Simulation summary

cuprous iodide (CuI) (P-3m1, No. 164) / r²SCAN+rVV10 / lowest optical phonon frequency at Γ 33 1/cm / frequency of the highest optical mode at the Γ point (LO–TO splitting included) 175 1/cm
MgIr4Al3 (P4/mmm) / r2SCAN / magnetization M 0.00 Bohr magnetons per atom
CaNbN2 (R-3m) / PBEsol / ω_log 22.4 meV / London magnetic penetration depth of the defect-free crystal 58 nm / clean-limit coherence length 15 nm / relative spread of the superconducting gap Δk across the Fermi surface 20 % / λ⟨ω²⟩ 1364 meV²
NbSiAs (P4/nmm, No. 129) / r2SCAN / ΔHf -0.65 eV atom⁻¹
Cs₂CaTe₂ (Ibam, No. 72) / r2SCAN / optical dielectric constant calculated with r2SCAN 3.69
HfSiS (P4/nmm, No. 129) / PBEsol / ρph(300 K) along the most conductive axis 11.45 μΩ cm / resistivity anisotropy ρ_max/ρ_min 5.60 / phonon contribution to the electrical resistivity at 77 K (Ziman formula) 1.49 μΩ cm / relative temperature coefficient of the electron-phonon resistivity, d(ln ρ)/dT, at 300 K 0.411 % per K / electron momentum relaxation time at 300 K (Drude model) 31.1 fs / DFT-PBEsol intraband plasma frequency 3.16 eV
LuSF (Pnma, No. 62) / r2SCAN / shear modulus of elasticity 58.2 GPa / Young modulus 145 GPa
LiMoO₃ (R3c, No. 161) / r2SCAN / magnetization M 0.00 Bohr magnetons per atom
BeZrN₂ (P3m1, No. 156) / r2SCAN / magnetization M 0.00 Bohr magnetons per atom
dinickel boride (Ni₂B) (Fm-3m, No. 225) / r2SCAN / magnetization M 0.00 Bohr magnetons per atom
Ba3GaS4Cl (I4/mcm) / HSE06 / theoretical minimum direct band gap 3.99 eV
MoBeB (Cmcm, No. 63) / r2SCAN / atomic volume 10.2 Å3/atom
Lu₅Re₂C₇ (Cmmm, No. 65) / r2SCAN / K0 178 GPa
AlSnO(BO₃) (Pnma, No. 62) / r2SCAN / mass density 4.60 g/cm3 / E_hull (compound itself excluded from the hull) -26 meV per atom / energy of cohesion 6.03 eV atom⁻¹
beryllium arsenide (Be₃As₂) (Pn-3m, No. 224) / r²SCAN+rVV10 / theoretical electronic band gap 0.36 eV
LuMnCoB₂ (I-4m2, No. 119) / PBE / maximum atomic magnetic moment μ_max 1.70 μ_B / magnetisation μ0M 0.41 T / magnitude of the spin polarization at the Fermi level 0.0 % / magnetic energy difference ΔE = E_other − EFM (lowest-energy other order) 29 meV per magnetic atom